{"formula": "tetragonal YSc2InC", "sg": "P4/mmm", "xc": "r2SCAN", "interband ε2 (3 eV)": 11, "interband ε2 (5 eV)": 6.9}
{"formula": "monoclinic Mg2Rh2Ge3", "sg": "C2/m", "xc": "r2SCAN", "interband ε2 (3 eV)": 13, "interband ε2 (5 eV)": 9.3}
{"formula": "hexagonal Ti6Si2S", "sg": "P-62m", "xc": "r2SCAN", "interband ε2 (0.5 eV)": 62, "interband ε2 (0.75 eV)": 43, "interband ε2 (1 eV)": 38, "interband ε2 (1.25 eV)": 45, "interband ε2 (1.5 eV)": 41, "interband ε2 (2 eV)": 18}
{"formula": "orthorhombic NiRhGe", "sg": "Pnma", "xc": "r2SCAN", "interband ε2 (3 eV)": 15, "interband ε2 (5 eV)": 8.2}
{"formula": "orthorhombic Pd5Sn", "sg": "Cmme", "xc": "r2SCAN", "interband ε2 (0.5 eV)": 120, "interband ε2 (0.75 eV)": 64, "interband ε2 (1 eV)": 49, "interband ε2 (1.25 eV)": 36, "interband ε2 (1.5 eV)": 27, "interband ε2 (2 eV)": 18}
{"formula": "Ni4IrGa5", "sg": "P4/mmm", "xc": "r2SCAN", "interband ε2 (3 eV)": 8.9, "interband ε2 (5 eV)": 10}
{"formula": "trigonal ZrNb3V8", "sg": "P3m1", "xc": "r2SCAN", "interband ε2 (3 eV)": 20, "interband ε2 (5 eV)": 12}
{"formula": "hexagonal Ba5SrIn3", "sg": "P63/mcm", "xc": "r2SCAN", "interband ε2 (0.5 eV)": 32, "interband ε2 (0.75 eV)": 20, "interband ε2 (1 eV)": 15, "interband ε2 (1.25 eV)": 21, "interband ε2 (1.5 eV)": 20, "interband ε2 (2 eV)": 11}
{"formula": "orthorhombic Sr2Ag4In5", "sg": "Immm", "xc": "r2SCAN", "interband ε2 (0.5 eV)": 89, "interband ε2 (0.75 eV)": 51, "interband ε2 (1 eV)": 39, "interband ε2 (1.25 eV)": 31, "interband ε2 (1.5 eV)": 26, "interband ε2 (2 eV)": 19}
{"formula": "rhombohedral Ti2V2Mo3", "sg": "R-3m", "xc": "r2SCAN", "interband ε2 (0.5 eV)": 100, "interband ε2 (0.75 eV)": 63, "interband ε2 (1 eV)": 51, "interband ε2 (1.25 eV)": 36, "interband ε2 (1.5 eV)": 29, "interband ε2 (2 eV)": 25}
{"formula": "trigonal Hf4Ge2CN", "sg": "P-3m1", "xc": "r2SCAN", "interband ε2 (0.5 eV)": 46, "interband ε2 (0.75 eV)": 35, "interband ε2 (1 eV)": 26, "interband ε2 (1.25 eV)": 22, "interband ε2 (1.5 eV)": 19, "interband ε2 (2 eV)": 17}
{"formula": "monoclinic Sc2CoGe3", "sg": "Cm", "xc": "r2SCAN", "interband ε2 (3 eV)": 15, "interband ε2 (5 eV)": 11}